According to DFT-HSE06, the Vac_{Si}–H_{i} pair in elemental silicon (Si) (charge -1, spin 1, about C3v symmetry, nucleus: Si with 4 Si at 2.36 to 2.37 Å, 2.37 Å from the atom with the most spin, mean of 6 alike) (remark: the ground state is unsure) has a spin density integrated over the atom's Voronoi cell of 0.046 electrons, a s-projected spin magnetization within the atom's PAW sphere of 0.003 electrons, a net p-electron spin within the atom's projector augmented-wave sphere of 0.011 electrons and a d contribution to the site's PAW-sphere spin magnetisation of 0.003 electrons.

At the DFT-HSE06 level, the P_{Si}–C_{i} pair in 4H-carborundum (4H polytype, charge 0, spin 1/2, on the hexagonal site of Si, about Cs symmetry, nucleus: Si with 5 C at 1.86 to 2.21 Å, 2.21 Å from the atom with the most spin, mean of 2 alike) shows a spin density integrated over the atom's Voronoi cell of 0.034 electrons, a s-projected spin magnetization within the atom's PAW sphere of 0.005 electrons, a net p-electron spin within the atom's projector augmented-wave sphere of 0.003 electrons and a d contribution to the site's PAW-sphere spin magnetisation of 0.013 electrons.